Relaxed structures from a DFT study of Ag on Al's site in Al7BN8 (Cm)

They can include metastable forms and reference structures, such as a clean host or a free molecule. Learned potentials proposed many of the starting structures, and made any amorphous part.

A periodic cell (AgAl41B6N48, charge -2), relaxed in r2SCAN with forces of up to 0.30 eV/Å left:
96
Lattice="9.7657 0 0.0055 4.8829 -9.1373 0.0027 -0.0177 0 -10.5579" pbc="T T T"
Al 4.976 -6.097 -10.544
Al 9.885 -3.054 -10.527
Al 4.86 -3.044 -10.548
N 8.014 -3.02 -10.536
Al 5.027 -0.002 -10.535
Al 2.467 -4.602 -9.651
Al 7.379 -4.554 -9.678
Al 2.506 -1.458 -9.652
N 5.092 -7.656 -9.629
N 10.449 -7.601 -9.629
Al 12.377 -7.585 -9.645
N 10.358 -4.603 -9.628
N 5.487 -4.548 -9.643
N 5.51 -1.565 -9.624
Al 7.371 -1.555 -9.647
N 10.383 -1.503 -9.636
Ag 7.401 -7.398 -9.495
Al 9.845 -7.661 -7.851
Al 4.955 -4.598 -7.868
Al 9.828 -4.566 -7.857
Al 4.954 -1.528 -7.859
Al 9.855 -1.527 -7.858
Al 4.929 -7.615 -7.84
N 3.034 -4.708 -7.805
N 7.915 -4.436 -7.797
N 7.936 -1.642 -7.806
N 3.047 -1.429 -7.79
N 12.768 -7.483 -7.729
N 8.015 -7.83 -7.455
N 5.539 -6.099 -6.987
Al 7.389 -6.13 -6.991
N 10.576 -6.094 -7.008
B 12.205 -6.121 -6.99
Al 2.501 -3.061 -6.994
N 5.706 -3.061 -7.018
B 7.346 -3.06 -7.012
N 10.425 -3.052 -6.994
N 0.828 -0.006 -6.993
N 5.562 -0.042 -6.975
Al 7.387 -0.012 -6.967
B 7.369 -9.129 -6.919
N 12.745 -6.101 -5.379
N 7.862 -3.04 -5.422
Al 4.878 -6.098 -5.277
Al 9.875 -6.1 -5.261
N 3.13 -3.061 -5.263
Al 5.003 -3.05 -5.265
Al 9.759 -3.055 -5.283
N 2.978 -0.053 -5.304
Al 4.87 -0.017 -5.271
N 8.005 -6.072 -5.237
Al 0.134 -0.011 -5.249
N 8.023 -0.011 -5.238
Al 12.262 -7.653 -4.359
N 5.499 -7.593 -4.358
Al 7.384 -7.585 -4.362
N 10.381 -7.648 -4.367
N 5.485 -4.592 -4.365
Al 7.363 -4.579 -4.398
Al 2.496 -4.55 -4.373
N 10.387 -4.549 -4.367
Al 7.379 -1.504 -4.363
Al 2.486 -1.591 -4.34
N 10.37 -1.568 -4.35
N 5.501 -1.515 -4.349
Al 4.97 -7.622 -2.573
Al 9.836 -7.61 -2.584
Al 4.955 -4.554 -2.58
N 7.922 -4.622 -2.608
Al 9.828 -4.581 -2.589
Al 4.942 -1.536 -2.568
Al 9.844 -1.518 -2.571
N 12.819 -7.739 -2.528
N 7.93 -7.485 -2.543
N 3.043 -4.446 -2.539
N 3.029 -1.683 -2.53
N 7.929 -1.403 -2.532
N 5.706 -6.079 -1.751
B 7.364 -6.027 -1.753
N 5.722 -0.004 -1.76
Al 7.402 -9.127 -1.685
N 10.439 -6.096 -1.748
Al 12.267 -6.091 -1.717
N 10.588 -3.055 -1.732
B 2.461 -3.046 -1.713
N 5.544 -3.045 -1.71
Al 7.389 -3.04 -1.703
N 0.67 -0.005 -1.726
B 7.337 -0.017 -1.721
N 7.955 -5.844 -0.358
N 7.847 -0.041 -0.166
N 2.981 -3.066 -0.118
N 3.24 -0.131 -0.066
Al 9.771 -6.117 -0.011
N 12.874 -6.048 -0.008
Al 9.75 -0.022 -0.009

A periodic cell (AgAl41B6N48), relaxed in r2SCAN with forces of up to 0.24 eV/Å left:
96
Lattice="9.7657 0 0.0055 4.8829 -9.1373 0.0027 -0.0177 0 -10.5579" pbc="T T T"
Al 4.862 -3.029 -10.552
Al 4.876 -9.125 -10.545
N 12.859 -6.073 -10.545
N 8.025 -3.026 -10.546
Al 9.901 -3.031 -10.532
Al 5.051 -0.012 -10.542
Al 7.35 -4.503 -9.672
N 5.297 -7.585 -9.603
N 10.358 -7.576 -9.621
Al 12.275 -7.568 -9.629
Al 2.476 -4.593 -9.647
N 10.361 -4.593 -9.64
N 5.479 -4.534 -9.64
N 5.519 -1.556 -9.62
Al 7.387 -1.55 -9.639
Al 2.5 -1.467 -9.628
N 10.381 -1.481 -9.623
Ag 7.511 -7.4 -9.502
Al 4.945 -4.598 -7.86
Al 9.827 -4.579 -7.861
Al 4.951 -1.535 -7.854
Al 9.87 -7.669 -7.817
Al 4.924 -7.62 -7.815
N 12.77 -7.504 -7.766
N 3.026 -4.719 -7.8
N 7.914 -4.498 -7.828
N 7.923 -1.674 -7.793
Al 9.842 -1.546 -7.846
N 3.037 -1.433 -7.777
N 7.943 -7.873 -7.539
N 5.529 -6.103 -6.982
Al 7.36 -6.111 -6.95
N 10.575 -6.105 -7.007
B 12.211 -6.109 -6.985
Al 2.494 -3.073 -6.979
N 5.706 -3.064 -7.014
N 10.419 -3.068 -6.996
B 7.325 -3.039 -6.99
N 0.813 -0.024 -6.988
N 5.555 -0.044 -6.971
Al 7.388 -0.03 -6.964
B 2.457 -0.055 -6.91
N 12.741 -6.104 -5.389
N 7.861 -3.051 -5.419
Al 4.872 -6.101 -5.266
Al 9.894 -6.102 -5.25
N 3.133 -3.061 -5.254
Al 5.006 -3.054 -5.256
Al 9.761 -3.056 -5.28
N 2.979 -0.051 -5.335
Al 4.879 -0.026 -5.258
N 8.019 -6.1 -5.242
Al 0.126 -0.017 -5.239
N 8.02 -0.014 -5.242
N 10.381 -7.653 -4.362
Al 12.26 -7.659 -4.362
N 5.497 -7.599 -4.356
Al 7.377 -7.6 -4.362
N 5.491 -4.599 -4.363
Al 7.367 -4.594 -4.395
Al 2.495 -4.547 -4.369
N 10.384 -4.549 -4.366
Al 7.381 -1.502 -4.358
Al 2.486 -1.59 -4.338
N 10.372 -1.567 -4.341
N 5.503 -1.518 -4.344
Al 4.963 -7.62 -2.577
Al 9.839 -7.605 -2.588
N 7.925 -4.648 -2.582
Al 9.844 -4.566 -2.593
Al 4.953 -4.541 -2.586
Al 4.955 -1.531 -2.568
Al 9.849 -1.504 -2.561
N 12.815 -7.738 -2.522
N 7.925 -7.479 -2.544
N 3.044 -4.439 -2.529
N 3.037 -1.662 -2.514
N 7.935 -1.387 -2.519
N 5.697 -6.074 -1.76
N 10.44 -6.087 -1.75
B 7.341 -6.036 -1.802
N 5.557 -9.124 -1.701
Al 7.4 -9.115 -1.694
N 10.617 -9.13 -1.748
B 12.231 -9.13 -1.731
Al 12.274 -6.087 -1.717
B 2.461 -3.037 -1.714
N 5.549 -3.039 -1.708
Al 7.39 -3.028 -1.711
N 10.596 -3.042 -1.731
N 7.893 -5.925 -0.347
N 12.747 -9.129 -0.113
N 2.983 -3.047 -0.113
Al 4.99 -6.061 0
Al 9.801 -6.08 -0.04
N 3.247 -0.102 -0.042

A periodic cell (AgAl41B6N48, atomic moments summing to 1.5 μB), relaxed in r2SCAN with forces of up to 0.29 eV/Å left:
96
Lattice="9.7657 0 0.0055 4.8829 -9.1373 0.0027 -0.0177 0 -10.5579" pbc="T T T"
N 12.874 -6.084 -10.541
N 8.02 -3.016 -10.545
Al 9.892 -3.044 -10.534
Al 5.061 -0.009 -10.544
Al 7.367 -4.508 -9.673
N 5.283 -7.631 -9.633
N 10.344 -7.58 -9.623
Al 12.256 -7.576 -9.637
Al 2.482 -4.602 -9.642
N 10.369 -4.595 -9.635
N 5.489 -4.543 -9.642
N 5.5 -1.557 -9.628
Al 7.374 -1.552 -9.639
Al 2.478 -1.501 -9.609
N 10.37 -1.491 -9.627
Ag 7.471 -7.482 -9.538
Al 4.952 -4.597 -7.863
Al 9.831 -4.574 -7.859
Al 4.953 -1.531 -7.852
Al 9.854 -7.659 -7.812
Al 4.933 -7.625 -7.819
N 12.778 -7.503 -7.781
N 3.033 -4.713 -7.8
N 7.916 -4.478 -7.819
N 7.922 -1.665 -7.8
Al 9.839 -1.542 -7.845
N 3.041 -1.425 -7.778
N 7.967 -7.843 -7.514
N 5.54 -6.105 -6.994
Al 7.379 -6.109 -6.951
N 10.585 -6.101 -7.01
B 12.216 -6.105 -6.99
Al 2.496 -3.068 -6.978
N 5.706 -3.064 -7.019
B 7.331 -3.05 -7
N 10.421 -3.062 -6.996
N 0.82 -0.018 -6.993
N 5.557 -0.039 -6.974
Al 7.387 -0.026 -6.969
B 2.467 -0.026 -6.91
N 12.747 -6.104 -5.395
N 7.862 -3.048 -5.423
Al 4.878 -6.101 -5.277
Al 9.894 -6.098 -5.253
N 3.135 -3.06 -5.255
Al 5.008 -3.053 -5.261
Al 9.761 -3.057 -5.28
N 2.978 -0.048 -5.325
Al 4.877 -0.02 -5.261
N 8.02 -6.087 -5.234
Al 0.13 -0.013 -5.244
N 8.023 -0.011 -5.247
Al 12.261 -7.656 -4.367
N 5.5 -7.595 -4.36
Al 7.382 -7.591 -4.363
N 10.382 -7.649 -4.363
N 5.491 -4.598 -4.368
Al 7.369 -4.585 -4.392
Al 2.499 -4.549 -4.372
N 10.389 -4.549 -4.365
N 5.504 -1.516 -4.351
Al 7.381 -1.501 -4.367
Al 2.487 -1.589 -4.343
N 10.373 -1.566 -4.347
Al 4.959 -7.616 -2.585
Al 9.841 -7.6 -2.59
N 7.925 -4.642 -2.586
Al 9.841 -4.568 -2.594
Al 4.955 -4.544 -2.591
Al 4.957 -1.537 -2.577
Al 9.84 -1.513 -2.573
N 12.81 -7.74 -2.524
N 7.927 -7.476 -2.537
N 3.044 -4.44 -2.528
N 3.039 -1.662 -2.511
N 7.927 -1.386 -2.524
N 10.602 -9.133 -1.751
N 5.704 -6.074 -1.763
B 7.353 -6.027 -1.783
N 5.543 -9.13 -1.717
Al 7.378 -9.116 -1.732
B 12.223 -9.134 -1.734
N 10.442 -6.087 -1.744
Al 12.275 -6.089 -1.715
B 2.459 -3.042 -1.715
N 5.549 -3.042 -1.711
Al 7.39 -3.031 -1.713
N 10.595 -3.043 -1.732
N 7.91 -5.9 -0.331
N 12.73 -9.136 -0.12
N 2.985 -3.051 -0.114
N 3.217 -0.14 -0.062
Al 5.007 -6.065 -0.012
Al 9.782 -6.074 -0.034
Al 4.884 -3.042 0.002
Al 9.747 -0.022 -0.01

A periodic cell (AgAl41B6N48, charge +2), relaxed in r2SCAN with forces of up to 0.45 eV/Å left:
96
Lattice="9.7657 0 0.0055 4.8829 -9.1373 0.0027 -0.0177 0 -10.5579" pbc="T T T"
Al 5.106 -0.036 -10.553
N 8.02 -3.114 -10.539
Al 9.904 -3.075 -10.536
Al 10.043 -6.165 -10.441
Ag 7.071 -7.784 -9.713
N 10.638 -7.686 -9.669
Al 12.526 -7.632 -9.671
Al 7.363 -1.577 -9.657
Al 2.498 -1.504 -9.69
N 4.95 -7.67 -9.627
Al 2.512 -4.584 -9.635
N 5.524 -4.588 -9.647
N 10.412 -4.57 -9.583
N 5.496 -1.603 -9.615
N 10.377 -1.514 -9.647
N 8.349 -6.115 -9.489
Al 7.359 -4.418 -9.456
N 8.421 -6.703 -8.314
Al 10.16 -7.528 -7.933
Al 4.946 -4.564 -7.861
Al 4.937 -1.488 -7.856
Al 9.799 -1.541 -7.886
Al 4.888 -7.605 -7.804
N 3.063 -4.693 -7.801
Al 9.838 -4.497 -7.816
N 7.9 -1.572 -7.802
N 2.987 -1.397 -7.762
N 12.755 -7.458 -7.699
N 7.906 -4.202 -7.683
N 10.365 -9.085 -7.01
Al 12.229 -9.12 -6.954
N 5.567 -6.094 -7.011
B 12.242 -6.068 -6.952
N 10.635 -6.006 -6.976
Al 7.367 -5.832 -6.975
Al 2.487 -3.103 -6.972
N 5.672 -3.01 -7.007
N 10.423 -3.002 -6.967
B 7.326 -2.949 -6.957
N 0.842 -0.038 -6.996
B 2.29 -0.435 -6.79
N 12.743 -6.086 -5.372
N 7.843 -3.001 -5.368
N 2.939 -0.075 -5.447
Al 4.864 -6.093 -5.281
N 8.005 -6.103 -5.304
Al 9.886 -6.092 -5.259
N 3.111 -3.071 -5.256
Al 4.982 -3.042 -5.26
Al 9.739 -3.036 -5.26
Al 4.862 -0.01 -5.291
Al 0.065 -0.022 -5.23
N 7.974 -0.007 -5.237
Al 7.332 -7.619 -4.479
N 5.473 -7.604 -4.384
N 10.336 -7.644 -4.364
Al 12.228 -7.646 -4.363
N 5.492 -4.598 -4.375
Al 7.363 -4.574 -4.423
Al 2.46 -4.549 -4.368
N 5.457 -1.498 -4.363
N 10.339 -4.55 -4.343
Al 2.465 -1.621 -4.332
N 10.365 -1.552 -4.347
Al 7.335 -1.49 -4.34
Al 4.914 -7.684 -2.606
Al 9.818 -7.629 -2.582
N 7.864 -7.473 -2.607
N 7.87 -4.784 -2.559
Al 9.818 -4.614 -2.568
Al 4.91 -4.548 -2.611
Al 4.93 -1.554 -2.579
Al 9.82 -1.549 -2.578
N 12.783 -7.752 -2.533
N 3.008 -4.464 -2.541
N 3.019 -1.698 -2.544
N 7.908 -1.458 -2.53
B 7.191 -6.133 -2.233
N 5.736 -6.122 -1.795
N 5.707 -0.025 -1.784
N 10.362 -6.121 -1.679
Al 12.231 -6.109 -1.732
B 2.444 -3.077 -1.729
N 5.527 -3.075 -1.723
Al 7.356 -3.089 -1.698
N 10.568 -3.081 -1.737
B 7.317 -0.062 -1.737
N 0.658 -0.028 -1.736
Al 2.496 -0.046 -1.729
N 7.844 -0.11 -0.206
N 2.989 -3.075 -0.129
N 3.302 -0.168 -0.114
Al 4.957 -6.084 -0.014
N 12.865 -6.035 -0.032
Al 4.88 -3.062 -0.005
Al 9.704 -0.083 -0.047

A periodic cell (AgAl41B6N48, charge +4), relaxed in r2SCAN with forces of up to 0.66 eV/Å left:
96
Lattice="9.7657 0 0.0055 4.8829 -9.1373 0.0027 -0.0177 0 -10.5579" pbc="T T T"
Al 10.081 -6.133 -10.458
N 8.003 -3.109 -10.525
Al 9.888 -3.074 -10.537
Ag 7.188 -7.538 -10.173
N 5.174 -7.676 -9.685
N 10.544 -7.679 -9.66
Al 12.41 -7.651 -9.682
Al 2.516 -4.585 -9.617
N 5.501 -4.579 -9.644
N 10.402 -4.575 -9.577
N 5.468 -1.587 -9.622
Al 7.352 -1.562 -9.649
Al 2.444 -1.521 -9.631
N 10.347 -1.515 -9.636
Al 7.31 -4.347 -9.413
N 8.298 -6.16 -9.334
N 8.45 -6.697 -8.219
Al 10.227 -7.543 -7.884
Al 9.788 -1.55 -7.87
Al 4.944 -7.635 -7.83
N 12.787 -7.492 -7.777
N 3.06 -4.701 -7.792
Al 4.937 -4.569 -7.849
Al 9.854 -4.489 -7.798
N 7.891 -1.596 -7.801
Al 4.937 -1.495 -7.847
N 2.99 -1.396 -7.759
N 7.921 -4.209 -7.664
N 10.388 -9.102 -7
N 5.579 -6.111 -7.029
N 10.653 -6.004 -6.967
B 12.264 -6.037 -6.957
Al 2.494 -3.102 -6.957
N 5.678 -3.02 -7.011
N 10.433 -3 -6.96
N 0.848 -0.045 -7.001
Al 7.371 -0.007 -6.957
Al 7.354 -5.796 -6.9
B 7.329 -2.942 -6.945
B 2.295 -0.433 -6.787
N 12.75 -6.094 -5.4
N 7.847 -3.005 -5.364
N 2.943 -0.078 -5.445
Al 4.871 -6.104 -5.287
N 8.014 -6.098 -5.265
N 3.123 -3.078 -5.25
Al 4.991 -3.048 -5.258
Al 9.746 -3.037 -5.252
Al 4.867 -0.018 -5.285
Al 9.892 -6.092 -5.24
Al 0.074 -0.025 -5.23
N 7.987 -0.009 -5.242
Al 7.333 -7.625 -4.478
Al 12.23 -7.653 -4.376
N 5.477 -7.606 -4.384
N 10.339 -7.649 -4.365
Al 2.466 -4.555 -4.369
N 5.494 -4.608 -4.379
Al 7.364 -4.567 -4.398
N 5.463 -1.503 -4.364
N 10.348 -4.55 -4.339
Al 2.468 -1.632 -4.338
N 10.37 -1.554 -4.344
Al 7.338 -1.486 -4.341
Al 4.901 -7.688 -2.621
Al 9.821 -7.631 -2.591
N 7.863 -7.483 -2.585
Al 9.822 -4.612 -2.57
Al 4.905 -4.542 -2.622
Al 4.943 -1.566 -2.59
Al 9.804 -1.559 -2.586
N 12.77 -7.763 -2.532
N 7.873 -4.785 -2.542
N 3.005 -4.473 -2.527
N 3.028 -1.718 -2.537
N 7.893 -1.446 -2.515
B 7.19 -6.126 -2.239
N 5.731 -6.124 -1.799
Al 2.462 -0.084 -1.802
N 5.685 -0.026 -1.77
N 10.363 -6.124 -1.68
Al 12.235 -6.119 -1.739
B 2.43 -3.086 -1.73
N 5.522 -3.081 -1.718
Al 7.349 -3.089 -1.692
N 10.561 -3.082 -1.731
B 7.313 -0.058 -1.746
N 0.64 -0.034 -1.748
N 7.84 -0.079 -0.178
N 2.973 -3.064 -0.117
N 3.204 -0.175 -0.108
Al 9.698 -0.103 -0.064
N 12.862 -6.071 -0.006
Al 4.941 -6.05 -0.043
Al 4.864 -3.053 -0.011
Al 5.101 -0.038 0

A periodic cell (AgAl41B6N48, charge -4), relaxed in r2SCAN with forces of up to 0.32 eV/Å left:
96
Lattice="9.7657 0 0.0055 4.8829 -9.1373 0.0027 -0.0177 0 -10.5579" pbc="T T T"
N 7.987 -3.029 -10.525
Al 9.859 -3.036 -10.532
Al 4.995 -0.012 -10.54
N 10.432 -7.602 -9.658
Al 12.358 -7.585 -9.713
Al 2.473 -4.591 -9.721
Al 7.378 -4.571 -9.677
N 10.36 -4.588 -9.651
N 5.111 -7.644 -9.639
N 5.489 -4.554 -9.649
N 5.489 -1.571 -9.617
Al 7.354 -1.565 -9.626
N 10.365 -1.492 -9.628
Al 2.491 -1.443 -9.631
Ag 7.403 -7.361 -9.484
Al 9.827 -7.659 -7.875
N 3.03 -4.681 -7.891
Al 4.944 -4.606 -7.874
Al 9.822 -4.564 -7.881
Al 4.94 -1.53 -7.852
Al 9.843 -1.524 -7.852
Al 4.913 -7.605 -7.85
N 12.749 -7.498 -7.815
N 7.91 -4.433 -7.794
N 7.923 -1.643 -7.787
N 3.035 -1.426 -7.767
N 8.002 -7.831 -7.449
N 10.541 -6.097 -7.062
B 12.198 -6.134 -7.072
Al 12.265 -9.119 -6.958
N 5.519 -6.099 -6.965
Al 7.372 -6.129 -6.975
Al 2.502 -3.09 -6.986
N 5.7 -3.059 -7.018
B 7.345 -3.053 -6.999
N 10.421 -3.055 -7.003
N 0.812 -0.005 -6.993
N 5.554 -0.035 -6.986
B 7.369 -9.136 -6.902
N 12.703 -6.098 -5.611
N 7.874 -3.03 -5.422
Al 9.906 -6.098 -5.275
Al 4.993 -3.051 -5.262
Al 9.779 -3.066 -5.276
N 2.988 -0.061 -5.312
Al 4.89 -0.002 -5.266
N 12.895 -9.099 -5.222
Al 4.806 -6.096 -5.218
N 8.022 -6.071 -5.238
N 3.123 -3.105 -5.245
Al 0.121 -0.004 -5.246
N 5.521 -7.612 -4.369
Al 7.392 -7.586 -4.355
N 10.401 -7.639 -4.373
N 5.51 -4.57 -4.38
Al 7.373 -4.578 -4.392
N 10.408 -4.555 -4.373
N 10.366 -1.565 -4.353
N 5.497 -1.512 -4.354
Al 7.38 -1.477 -4.359
Al 12.328 -7.507 -4.282
Al 2.564 -4.69 -4.294
Al 2.485 -1.61 -4.337
Al 4.868 -7.556 -2.606
Al 9.873 -7.616 -2.589
Al 4.854 -4.621 -2.617
N 7.946 -4.639 -2.604
Al 9.867 -4.566 -2.593
Al 4.923 -1.556 -2.568
Al 9.819 -1.49 -2.57
N 7.956 -7.473 -2.542
N 3.015 -1.595 -2.526
N 7.914 -1.473 -2.533
N 12.753 -7.958 -2.427
N 2.98 -4.216 -2.438
Al 12.349 -6.084 -1.92
N 10.477 -6.091 -1.775
B 7.383 -6.022 -1.763
N 5.528 -9.098 -1.737
Al 7.38 -9.078 -1.684
N 5.748 -6.077 -1.739
N 5.52 -3.085 -1.727
Al 7.368 -3.081 -1.708
B 2.451 -2.967 -1.698
N 10.552 -3.001 -1.718
B 7.323 -0.075 -1.7
N 5.688 -0.048 -1.741
N 7.989 -5.84 -0.363
N 12.87 -6.047 -0.097
N 2.972 -3.007 -0.086
N 7.838 -0.082 -0.126
Al 4.985 -6.096 -0.01
Al 9.808 -6.104 -0.05
Al 4.866 -3.051 -0.003
N 3.203 -0.105 -0.047
Al 9.737 -0.01 -0.018

A periodic cell (AgAl41B6N48, charge -3, atomic moments summing to 0.4 μB), relaxed in r2SCAN with forces of up to 0.31 eV/Å left:
96
Lattice="9.7657 0 0.0055 4.8829 -9.1373 0.0027 -0.0177 0 -10.5579" pbc="T T T"
N 7.998 -3.023 -10.532
Al 9.869 -3.043 -10.534
Al 5.008 -0.006 -10.54
Al 12.364 -7.585 -9.682
Al 2.467 -4.596 -9.689
Al 7.374 -4.562 -9.681
N 5.097 -7.649 -9.637
N 10.437 -7.6 -9.647
N 10.356 -4.593 -9.642
N 5.483 -4.55 -9.649
N 5.495 -1.567 -9.622
Al 7.358 -1.56 -9.64
N 10.37 -1.497 -9.634
Al 2.495 -1.45 -9.646
Ag 7.4 -7.375 -9.491
Al 9.834 -7.658 -7.867
N 3.028 -4.691 -7.851
Al 4.946 -4.601 -7.874
Al 9.822 -4.564 -7.871
Al 4.944 -1.526 -7.857
Al 9.845 -1.523 -7.858
Al 4.917 -7.61 -7.847
N 12.755 -7.49 -7.776
N 7.91 -4.433 -7.799
N 7.926 -1.643 -7.799
N 3.038 -1.423 -7.782
N 8.007 -7.828 -7.455
Al 12.266 -9.134 -6.965
N 5.525 -6.098 -6.977
Al 7.377 -6.128 -6.985
N 10.555 -6.093 -7.038
B 12.199 -6.127 -7.035
Al 2.5 -3.071 -6.992
N 5.7 -3.058 -7.022
B 7.345 -3.056 -7.009
N 10.421 -3.052 -7.003
N 0.817 -0.005 -6.996
N 5.556 -0.036 -6.983
B 7.369 -9.132 -6.914
N 12.72 -6.098 -5.513
N 7.866 -3.033 -5.425
Al 9.887 -6.097 -5.271
N 3.122 -3.082 -5.254
Al 9.767 -3.059 -5.284
Al 4.995 -3.047 -5.269
N 2.982 -0.056 -5.312
Al 0.125 -0.008 -5.252
Al 4.878 -0.007 -5.271
N 12.897 -9.123 -5.231
Al 4.84 -6.096 -5.25
N 8.01 -6.07 -5.238
N 5.504 -7.604 -4.366
Al 7.383 -7.586 -4.363
N 10.389 -7.64 -4.371
N 5.492 -4.577 -4.376
Al 7.364 -4.576 -4.399
N 10.396 -4.551 -4.372
N 10.363 -1.566 -4.354
N 5.494 -1.512 -4.354
Al 7.375 -1.49 -4.363
Al 12.292 -7.583 -4.326
Al 2.528 -4.615 -4.337
Al 2.481 -1.596 -4.341
Al 4.916 -7.585 -2.591
Al 9.85 -7.611 -2.587
Al 4.902 -4.589 -2.6
N 7.93 -4.632 -2.609
Al 9.844 -4.571 -2.593
Al 4.93 -1.544 -2.569
Al 9.828 -1.503 -2.572
N 12.779 -7.87 -2.471
N 7.939 -7.475 -2.548
N 3.006 -4.306 -2.481
N 3.019 -1.633 -2.532
N 7.92 -1.441 -2.536
N 10.462 -6.092 -1.768
Al 12.313 -6.085 -1.825
B 7.376 -6.022 -1.76
N 5.701 -0.024 -1.753
N 5.538 -9.116 -1.733
Al 7.389 -9.099 -1.687
N 5.727 -6.077 -1.744
N 5.53 -3.066 -1.724
Al 7.377 -3.061 -1.707
B 2.455 -3.005 -1.707
N 10.567 -3.026 -1.728
B 7.328 -0.044 -1.712
N 7.974 -5.839 -0.362
N 12.867 -6.047 -0.059
N 2.974 -3.035 -0.102
N 3.218 -0.115 -0.057
N 7.839 -0.062 -0.147
Al 4.985 -6.095 0
Al 9.791 -6.109 -0.036
Al 4.87 -3.046 -0.002
Al 9.739 -0.015 -0.016

A periodic cell (AgAl41B6N48, charge -1, atomic moments summing to 0.7 μB), relaxed in r2SCAN with forces of up to 0.29 eV/Å left:
96
Lattice="9.7657 0 0.0055 4.8829 -9.1373 0.0027 -0.0177 0 -10.5579" pbc="T T T"
N 8.025 -3.026 -10.55
Al 9.898 -3.047 -10.537
Al 5.046 -0.016 -10.544
Al 2.475 -4.602 -9.654
Al 7.369 -4.528 -9.683
N 5.195 -7.625 -9.624
N 10.399 -7.593 -9.629
Al 12.314 -7.582 -9.644
N 10.362 -4.603 -9.639
N 5.489 -4.549 -9.65
N 5.518 -1.569 -9.627
Al 7.382 -1.558 -9.65
Al 2.508 -1.473 -9.647
N 10.386 -1.495 -9.638
Ag 7.449 -7.427 -9.514
Al 4.951 -4.605 -7.873
Al 9.831 -4.577 -7.864
Al 4.956 -1.541 -7.862
Al 9.853 -1.54 -7.86
Al 9.857 -7.674 -7.836
Al 4.923 -7.624 -7.834
N 12.766 -7.499 -7.756
N 3.032 -4.719 -7.809
N 7.916 -4.471 -7.815
N 7.935 -1.663 -7.809
N 3.046 -1.435 -7.792
N 7.98 -7.853 -7.503
N 5.537 -6.109 -6.993
Al 7.377 -6.128 -6.968
N 10.576 -6.107 -7.014
B 12.209 -6.127 -6.995
Al 2.501 -3.071 -6.995
N 5.708 -3.073 -7.022
B 7.339 -3.07 -7.011
N 10.424 -3.064 -7.002
N 5.56 -0.052 -6.978
N 0.825 -0.019 -6.997
Al 7.389 -0.03 -6.972
B 2.474 -0.024 -6.919
N 12.746 -6.109 -5.391
N 7.867 -3.055 -5.428
Al 4.879 -6.109 -5.279
Al 9.89 -6.108 -5.26
N 3.135 -3.069 -5.267
Al 5.009 -3.06 -5.267
Al 9.765 -3.062 -5.287
N 2.982 -0.057 -5.322
Al 0.133 -0.018 -5.251
Al 4.878 -0.029 -5.27
N 8.017 -6.093 -5.241
N 8.025 -0.021 -5.247
N 10.385 -7.658 -4.37
Al 12.265 -7.663 -4.366
N 5.502 -7.602 -4.361
Al 7.384 -7.599 -4.365
Al 2.5 -4.555 -4.377
N 5.492 -4.605 -4.371
Al 7.37 -4.593 -4.4
N 10.39 -4.556 -4.373
N 10.374 -1.572 -4.354
N 5.506 -1.524 -4.353
Al 7.383 -1.511 -4.368
Al 2.49 -1.598 -4.348
Al 4.968 -7.624 -2.581
Al 9.84 -7.612 -2.593
Al 4.957 -4.555 -2.59
N 7.927 -4.641 -2.598
Al 9.839 -4.579 -2.598
Al 4.954 -1.541 -2.574
Al 9.85 -1.516 -2.574
N 12.82 -7.744 -2.531
N 7.93 -7.486 -2.545
N 3.046 -4.449 -2.54
N 3.038 -1.677 -2.531
N 7.937 -1.4 -2.532
N 5.709 -6.081 -1.76
N 10.442 -6.096 -1.755
B 7.355 -6.036 -1.782
N 5.728 -0.003 -1.761
Al 7.404 -9.128 -1.697
Al 12.274 -6.095 -1.724
N 5.549 -3.05 -1.714
N 10.595 -3.053 -1.739
B 2.464 -3.045 -1.723
Al 7.392 -3.038 -1.715
N 0.675 0 -1.721
B 7.342 -0.012 -1.729
N 7.924 -5.891 -0.349
N 2.985 -3.064 -0.125
N 3.25 -0.126 -0.062
N 7.856 -0.02 -0.148
Al 4.988 -6.083 -0.001
Al 9.787 -6.102 -0.033
N 12.872 -6.068 -0.002
Al 4.881 -3.044 0.002
Al 9.762 -0.007 -0.003
